formula & space group & theory & result \\
\hline
Ti3S & P42/n & r2SCAN & n(Ti 3d) per atom summed over filled states 3.1; centroid of the occupied Ti 3d PDOS (E_F = 0) -1.55 eV; n(S 3p) per atom summed over filled states 4.5; centroid of the occupied S 3p PDOS (E_F = 0) -6.41 eV \\
CsPbScF6 & P312 & r2SCAN & n(Sc 3d) per atom summed over filled states 1.0; occupied Sc 3d band centre relative to the VBM -2.95 eV; n(F 2p) per atom summed over filled states 5.6; occupied F 2p band centre relative to the VBM -2.31 eV \\
WRhP2 & P63/mmc & r2SCAN & n(W 5d) per atom summed over filled states 5.2; centroid of the occupied W 5d PDOS (E_F = 0) -3.64 eV; n(Rh 4d) per atom summed over filled states 8.2; centroid of the occupied Rh 4d PDOS (E_F = 0) -3.44 eV; n(P 3p) per atom summed over filled states 3.5; centroid of the occupied P 3p PDOS (E_F = 0) -5.10 eV \\
C14H6Dy2K2O18 & P-1 & r²SCAN+rVV10 & n(C 2p) per atom summed over filled states 2.3; occupied C 2p band centre relative to the VBM -5.38 eV; n(O 2p) per atom summed over filled states 4.7; occupied O 2p band centre relative to the VBM -3.18 eV \\